DFT results

[r²SCAN+rVV10] alpha-cristobalite SiO2 (101) surface, single silanol coverage 4.9 /nm², reaction O-Cu(dmap)* + H2O → O-Cu(OH)* + Hdmap (co-reactant's ligand exchange; following O-H* + Cu(dmap)2 → O-Cu(dmap)* + Hdmap; the grafted Cu is bonded to one O and one OH of the surface; dmap = 1-dimethylamino-2-propoxo), A = 1.63 nm² per surface cell (remark: not checked against measurements; the reference surface relaxed to a lower form): adsorption energy prior to reaction, negative for binding = -0.74 eV, overall reaction energy, from separated reactants to separated products = 1.44 eV, E_rxn with the gaseous product still adsorbed, relative to the separated reactants = -0.12 eV, energy of desorption of the gaseous product = 1.55 eV